crystal; symmetry; functional; result
AcRuCoO6; P-31m; PET-OMat-S (machine-learned potential); "GH 35.89 GPa; E_Hill 96.71 GPa; max. Γ phonon freq. (computed cell) 636.0 cm^-1; energy relative to the P312 ordering 69.58 meV atom⁻¹; Poisson's ratio (Voigt–Reuss–Hill average) 0.347; polycrystalline longitudinal sound velocity 4.824 km s⁻¹"
MgCdSe2; P4/mmm; r²SCAN; "GH 38.66 GPa; E_Hill 97.66 GPa; elastic stiffness constant C11 120.5 GPa; elastic stiffness constant C12 43.13 GPa; elastic stiffness constant C13 42.47 GPa; elastic stiffness constant C33 121.3 GPa"